First-principles data

| Crystal | Symmetry | Case | Method | Result |
|---|---|---|---|---|
| MgTe | Fm-3m | - | DFT-PBEsol | G_VRH 33.16 GPa; VRH-averaged elastic modulus E 81.58 GPa; Hill-averaged Poisson ratio 0.230; longitudinal wave velocity of the polycrystalline aggregate 4.395 km/s; transverse sound velocity v_t of the polycrystalline aggregate 2.602 km/s; Θ_D (elastic) 290.6 K |
| ordered AlP0.6As0.4 | R3m | - | TPSS | CBM effective mass 0.32 m0 |
| Ga3Te4 | Fd-3m | - | DFT-PBEsol | ΔE_f -0.15 eV atom⁻¹ |
| ordered Sn0.75Si0.25C | P-43m | -2.4% biaxial strain in the (001) plane | DFT-PBE | low-frequency dielectric constant 13.2 |